First-principles data

Task: estimate the r²SCAN result for Sr₂Au₁₂Zn₅ [R-3m].
Answer: unscreened plasma frequency 5.05 eV, root-mean-square Fermi velocity 7.52 ×10⁵ m/s, λ × ρ0 15.7 ×10⁻¹⁶ Ω m², lowest free-carrier plasma energy 4.77 eV, highest plasma frequency ωp in any direction 5.56 eV and ρ × λ (best axis) 13.5 ×10⁻¹⁶ Ω m²

Q: What does r²SCAN give for Y₂AgAl [P4/mmm]?
A: The unscreened plasma frequency is 4.18 eV, the root-mean-square Fermi velocity is 4.67 ×10⁵ m/s, the λ × ρ0 is 13.9 ×10⁻¹⁶ Ω m², the lowest free-carrier plasma energy is 4.08 eV, the highest plasma frequency ωp in any direction is 4.22 eV and the ρ × λ (best axis) is 13.5 ×10⁻¹⁶ Ω m².

Task: estimate the r²SCAN result for Mg₂Ag₄Ga₅ [Immm].
Answer: unscreened plasma frequency 5.75 eV, root-mean-square Fermi velocity 8.64 ×10⁵ m/s, λ × ρ0 14.0 ×10⁻¹⁶ Ω m², lowest free-carrier plasma energy 5.20 eV, highest plasma frequency ωp in any direction 6.45 eV and ρ × λ (best axis) 11.7 ×10⁻¹⁶ Ω m²

Task: estimate the r²SCAN result for NbW4Mo [C2/m].
Answer: unscreened plasma frequency 6.83 eV, root-mean-square Fermi velocity 8.75 ×10⁵ m/s, λ × ρ0 9.61 ×10⁻¹⁶ Ω m², lowest free-carrier plasma energy 6.64 eV, highest plasma frequency ωp in any direction 6.93 eV and ρ × λ (best axis) 9.34 ×10⁻¹⁶ Ω m²

Q: What does r²SCAN give for Ca₂Rh₄Ge₃Sb [P-4m2]?
A: The unscreened plasma frequency is 3.59 eV, the root-mean-square Fermi velocity is 4.44 ×10⁵ m/s, the λ × ρ0 is 18.5 ×10⁻¹⁶ Ω m², the lowest free-carrier plasma energy is 2.50 eV, the highest plasma frequency ωp in any direction is 4.02 eV and the ρ × λ (best axis) is 14.6 ×10⁻¹⁶ Ω m².

Task: estimate the r²SCAN result for La₃RuAu₂ [Cmmm].
Answer: unscreened plasma frequency 3.74 eV, root-mean-square Fermi velocity 4.58 ×10⁵ m/s, λ × ρ0 17.0 ×10⁻¹⁶ Ω m², lowest free-carrier plasma energy 3.52 eV, highest plasma frequency ωp in any direction 3.90 eV and ρ × λ (best axis) 16.3 ×10⁻¹⁶ Ω m²

Q: What does r²SCAN give for La₂Rh₂Ga [Immm]?
A: The unscreened plasma frequency is 3.69 eV, the root-mean-square Fermi velocity is 4.07 ×10⁵ m/s, the λ × ρ0 is 16.4 ×10⁻¹⁶ Ω m², the lowest free-carrier plasma energy is 2.92 eV, the highest plasma frequency ωp in any direction is 4.59 eV and the ρ × λ (best axis) is 11.8 ×10⁻¹⁶ Ω m².

Q: What does r²SCAN give for YGaSi [I4₁md]?
A: The unscreened plasma frequency is 2.17 eV, the root-mean-square Fermi velocity is 4.87 ×10⁵ m/s, the λ × ρ0 is 56.0 ×10⁻¹⁶ Ω m², the lowest free-carrier plasma energy is 2.04 eV, the highest plasma frequency ωp in any direction is 2.24 eV and the ρ × λ (best axis) is 51.4 ×10⁻¹⁶ Ω m².

Q: What does r²SCAN give for MgRuIn [Cmcm]?
A: The unscreened plasma frequency is 3.47 eV, the root-mean-square Fermi velocity is 4.34 ×10⁵ m/s, the λ × ρ0 is 19.1 ×10⁻¹⁶ Ω m², the lowest free-carrier plasma energy is 3.04 eV, the highest plasma frequency ωp in any direction is 3.69 eV and the ρ × λ (best axis) is 16.9 ×10⁻¹⁶ Ω m².

Task: estimate the r²SCAN result for YFe4In [F-43m].
Answer: unscreened plasma frequency 2.02 eV, root-mean-square Fermi velocity 2.64 ×10⁵ m/s, λ × ρ0 39.6 ×10⁻¹⁶ Ω m² and current spin polarisation P 74 %

Q: What does r²SCAN give for CaNi4SbAs2 [P4/mmm]?
A: The unscreened plasma frequency is 4.37 eV, the root-mean-square Fermi velocity is 4.37 ×10⁵ m/s, the λ × ρ0 is 11.9 ×10⁻¹⁶ Ω m², the lowest free-carrier plasma energy is 3.45 eV, the highest plasma frequency ωp in any direction is 4.76 eV and the ρ × λ (best axis) is 10.2 ×10⁻¹⁶ Ω m².

Task: estimate the r²SCAN result for Sc5Re2C7 [Cmmm].
Answer: unscreened plasma frequency 2.99 eV, root-mean-square Fermi velocity 4.87 ×10⁵ m/s, λ × ρ0 28.1 ×10⁻¹⁶ Ω m², lowest free-carrier plasma energy 1.20 eV, highest plasma frequency ωp in any direction 3.94 eV and ρ × λ (best axis) 16.7 ×10⁻¹⁶ Ω m²

Task: estimate the r²SCAN result for Cu₂HfGa [Fm-3m].
Answer: unscreened plasma frequency 5.97 eV, root-mean-square Fermi velocity 8.61 ×10⁵ m/s and λ × ρ0 11.9 ×10⁻¹⁶ Ω m²

Q: What does r²SCAN give for Ti3AuN [Cmcm]?
A: The unscreened plasma frequency is 3.05 eV, the root-mean-square Fermi velocity is 2.68 ×10⁵ m/s, the λ × ρ0 is 14.7 ×10⁻¹⁶ Ω m², the lowest free-carrier plasma energy is 2.08 eV, the highest plasma frequency ωp in any direction is 3.55 eV and the ρ × λ (best axis) is 11.7 ×10⁻¹⁶ Ω m².

Task: estimate the r²SCAN result for Ca3Au2Sn3 [Cmcm].
Answer: unscreened plasma frequency 3.35 eV, root-mean-square Fermi velocity 5.58 ×10⁵ m/s, λ × ρ0 25.5 ×10⁻¹⁶ Ω m², lowest free-carrier plasma energy 2.80 eV, highest plasma frequency ωp in any direction 4.19 eV and ρ × λ (best axis) 16.5 ×10⁻¹⁶ Ω m²

Task: estimate the r²SCAN+rVV10 result for ReBr5 [P-1].
Answer: unscreened plasma frequency 0.94 eV, root-mean-square Fermi velocity 1.38 ×10⁵ m/s, λ × ρ0 83.7 ×10⁻¹⁶ Ω m², lowest free-carrier plasma energy 0.78 eV, highest plasma frequency ωp in any direction 1.08 eV and ρ × λ (best axis) 68.3 ×10⁻¹⁶ Ω m²